Crystal & Space group & Theory & Result & measured \\
\hline
Zr₃Ti₂Si₃ & #193 & DFT (r2SCAN) & D_calc 5.37 g/cm^3; E_compound − E_competing phases -3 meV/atom; cohesive energy Ec 5.94 eV per atom; total density of states (TDOS) at EF 0.40 per eV per atom & - \\
Li3BP2O8 & P-1 & DFT (r2SCAN) & D_calc 2.64 g/cm^3; E_compound − E_competing phases 12 meV/atom; cohesive energy Ec 5.42 eV per atom & density = 2.637 g/cm³ (triclinic, X-ray density) \\